Calculations on CdLiNa2F6 (P21/c) with DFT-r2SCAN yield a site moments (Cd) of 0.20 μB.
Calculations on scheelite-type VScO4 (I41/a) with DFT-r2SCAN yield a nearest neighbours (V–O) of 1.73 Å and a nearest neighbours (Sc–O) of 2.19 Å.